{"formula": "Zr4PtAg", "sg": "P4/mmm", "case": "neutral Zr_{Ag}, periodic cell with 24 atoms", "xc": "GGA-PBEsol", "electronic density of states near the Fermi level (within about 0.4 eV) [states/eV per atom]": 0.808}
{"formula": "Zr3Fe", "sg": "Cmcm", "xc": "MS1", "electronic density of states near the Fermi level (within about 0.4 eV) [states/eV per atom]": 1.208}
{"formula": "ScAuIn", "sg": "P-62m", "xc": "optB88-vdW", "electronic density of states near the Fermi level (within about 0.4 eV) [states/eV per atom]": 0.442}
{"formula": "Nb3Mo13", "sg": "Amm2", "case": "Mn substituting for Mo (site 6 of 7), 1 in 26", "xc": "r2SCAN meta-GGA", "electronic density of states near the Fermi level (within about 0.4 eV) [states/eV per atom]": 0.549}
{"formula": "MoSi7C8", "sg": "I-4m2", "case": "Ga_{Si} (site 2 of 2), 1 of 14 replaced", "xc": "rev-vdW-DF2", "electronic density of states near the Fermi level (within about 0.4 eV) [states/eV per atom]": 0.164, "spin polarization near the Fermi level [%]": 14.93, "total spin magnetic moment of the cell [μB]": 2.773, "highest spin magnetic moment among all atomic sites [μB]": 1.054}
{"formula": "Ba8Mg", "sg": "I4/mmm", "xc": "AM05", "electronic density of states near the Fermi level (within about 0.4 eV) [states/eV per atom]": 1.137}
{"formula": "Ti4GeSb7", "sg": "Pm", "xc": "HISS", "electronic density of states near the Fermi level (within about 0.4 eV) [states/eV per atom]": 0.272}
{"formula": "PtNi3Ge2", "sg": "P4mm", "case": "Ga substituting for Ge (next to 5 Ni and 4 Pt), 1 in 8", "xc": "HSE06 hybrid DFT", "electronic density of states near the Fermi level (within about 0.4 eV) [states/eV per atom]": 0.141}
{"formula": "Ti3Ta3Ge4", "sg": "C2", "case": "As_{Ge} (site 2 of 3), 1 of 12 replaced", "xc": "HSE06 hybrid DFT", "electronic density of states near the Fermi level (within about 0.4 eV) [states/eV per atom]": 0.269}
{"formula": "Nb2Mo2C3", "sg": "C2/m", "xc": "HSE06 hybrid DFT", "remark": "doubtful: the cell isn't fully relaxed", "electronic density of states near the Fermi level (within about 0.4 eV) [states/eV per atom]": 0.326}
{"formula": "Pd3Cu7", "sg": "P-1", "case": "Ni_{Pd} (next to 12 Cu), 1 of 9 replaced", "xc": "HSE06 hybrid DFT", "electronic density of states near the Fermi level (within about 0.4 eV) [states/eV per atom]": 0.229}
{"formula": "PtTeSe4", "sg": "P-1", "xc": "DFT-LDA", "electronic density of states near the Fermi level (within about 0.4 eV) [states/eV per atom]": 0.410}
{"formula": "Co3Al3Si", "sg": "R-3m", "case": "Ga_{Si}, 1 of 4 replaced", "xc": "HSEsol", "electronic density of states near the Fermi level (within about 0.4 eV) [states/eV per atom]": 0.260, "spin polarization near the Fermi level [%]": 23.17, "highest spin magnetic moment among all atomic sites [μB]": 0.683}
{"formula": "LaAg3Zn2", "sg": "P63/mmc", "xc": "HSE06 hybrid DFT", "electronic density of states near the Fermi level (within about 0.4 eV) [states/eV per atom]": 0.406}
{"formula": "CrRh6Pd", "sg": "P4/mmm", "xc": "DFT-LDA", "electronic density of states near the Fermi level (within about 0.4 eV) [states/eV per atom]": 1.244, "spin polarization near the Fermi level [%]": 10.84, "highest spin magnetic moment among all atomic sites [μB]": 1.322}
{"formula": "HfPtNiZn", "sg": "I-4m2", "xc": "HSE06 hybrid DFT", "electronic density of states near the Fermi level (within about 0.4 eV) [states/eV per atom]": 0.299}
{"formula": "ScPdSi", "sg": "Pnma", "xc": "HSE06 hybrid DFT", "electronic density of states near the Fermi level (within about 0.4 eV) [states/eV per atom]": 0.371}
{"formula": "Zr5FePt2", "sg": "Pbam", "xc": "rMS-RPBEl", "electronic density of states near the Fermi level (within about 0.4 eV) [states/eV per atom]": 0.895}
{"formula": "RhPdZnGa", "sg": "P4mm", "case": "neutral Rh_{Pd}, periodic cell with 32 atoms", "xc": "r²SCAN+D3(BJ)-ATM", "electronic density of states near the Fermi level (within about 0.4 eV) [states/eV per atom]": 0.289}
{"formula": "IrRh2NiAl4", "sg": "R-3m", "case": "neutral Ni_{Ir}, periodic cell with 32 atoms", "xc": "HSE06 hybrid DFT", "electronic density of states near the Fermi level (within about 0.4 eV) [states/eV per atom]": 0.392}
{"formula": "Ba2Pt3AuGa4", "sg": "P-4m2", "case": "neutral V_{Pt} (5-fold site), periodic cell with 30 atoms", "xc": "r²SCAN+SOC", "electronic density of states near the Fermi level (within about 0.4 eV) [states/eV per atom]": 0.501}
{"formula": "Mg4Pd5Sn6", "sg": "Cm", "xc": "SOGGA11", "electronic density of states near the Fermi level (within about 0.4 eV) [states/eV per atom]": 0.394}
{"formula": "Pt2CuAl3", "sg": "P-4m2", "case": "Sn_{Al} (next to 4 Pt), 1 of 12 replaced", "xc": "GGA-PBEsol", "electronic density of states near the Fermi level (within about 0.4 eV) [states/eV per atom]": 0.394}
{"formula": "Sc2HfN3", "sg": "P-3m1", "xc": "HSE06 hybrid DFT", "electronic density of states near the Fermi level (within about 0.4 eV) [states/eV per atom]": 0.149}
{"formula": "ordered Hf0.2Zr0.8C", "sg": "C2/m", "case": "neutral V_{C} (site 1 of 3), periodic cell with 30 atoms", "xc": "r²SCAN+SOC", "electronic density of states near the Fermi level (within about 0.4 eV) [states/eV per atom]": 0.145}
{"formula": "Hf3Ta2S3Se7", "sg": "P3m1", "case": "I_{Se} (site 4 of 7), 1 of 21 replaced", "xc": "HSE06+D3(BJ)", "electronic density of states near the Fermi level (within about 0.4 eV) [states/eV per atom]": 0.292}
{"formula": "Hf4AlC2Se", "sg": "P-6m2", "case": "neutral Se_{C}, periodic cell with 32 atoms", "xc": "SCAN", "electronic density of states near the Fermi level (within about 0.4 eV) [states/eV per atom]": 0.260}
{"formula": "ScHfIr2", "sg": "P4/mmm", "xc": "GGA-PBEsol", "remark": "doubtful", "electronic density of states near the Fermi level (within about 0.4 eV) [states/eV per atom]": 0.493}
{"formula": "Ca2LaAlN", "sg": "P2/m", "xc": "r²SCAN+rVV10", "electronic density of states near the Fermi level (within about 0.4 eV) [states/eV per atom]": 0.745}
{"formula": "WTi2IrO8", "sg": "Cmm2", "case": "F_{O} (site 2 of 4), with 12.5% fluorine", "xc": "HISS", "electronic density of states near the Fermi level (within about 0.4 eV) [states/eV per atom]": 0.180}
{"formula": "WTi2Si2C5", "sg": "R3m", "case": "neutral Si_{W}, periodic cell with 40 atoms", "xc": "HSE06 hybrid DFT", "remark": "doubtful: the average over energy may be far from the value at the Fermi level itself, and can even change the other way", "electronic density of states near the Fermi level (within about 0.4 eV) [states/eV per atom]": 0.154}
{"formula": "Ag5Cu4", "sg": "C2/m", "xc": "HSE06 hybrid DFT", "electronic density of states near the Fermi level (within about 0.4 eV) [states/eV per atom]": 0.243}